{"compound": "bilayer TaCoTe3", "method": "r2SCAN+rVV10", "normal stiffness [GPa/nm]": 48.7, "shear stiffness [GPa/nm]": 21.6, "gap between the layers' outermost nuclei [Å]": 2.644}
{"compound": "HfSe2 (2L)", "method": "r2SCAN+rVV10", "normal stiffness [GPa/nm]": 57.9, "shear stiffness [GPa/nm]": 17.0, "gap between the layers' outermost nuclei [Å]": 3.109}
{"compound": "MoTe2 (2L)", "method": "r2SCAN+rVV10", "normal stiffness [GPa/nm]": 59.8, "shear stiffness [GPa/nm]": 26.0, "gap between the layers' outermost nuclei [Å]": 3.509}
{"compound": "YCI (2L)", "method": "r2SCAN+rVV10", "remark": "this method failed a lab check: normal stiffness", "normal stiffness [GPa/nm]": 40.8}
{"compound": "bilayer PtTeSe", "method": "r2SCAN+rVV10", "normal stiffness [GPa/nm]": 65.6, "shear stiffness [GPa/nm]": 62.5, "gap between the layers' outermost nuclei [Å]": 2.543}
{"compound": "Mn2Ga2S5 (2L)", "method": "r2SCAN+rVV10", "normal stiffness [GPa/nm]": 44.1, "shear stiffness [GPa/nm]": 12.3, "gap between the layers' outermost nuclei [Å]": 3.168}
{"compound": "CrPS3 (2L)", "method": "r2SCAN+rVV10", "normal stiffness [GPa/nm]": 54.9, "shear stiffness [GPa/nm]": 12.4, "gap between the layers' outermost nuclei [Å]": 3.277}
{"compound": "CdBr2 (2L)", "method": "r2SCAN+rVV10", "remark": "this method failed a lab check: normal stiffness", "normal stiffness [GPa/nm]": 38.2}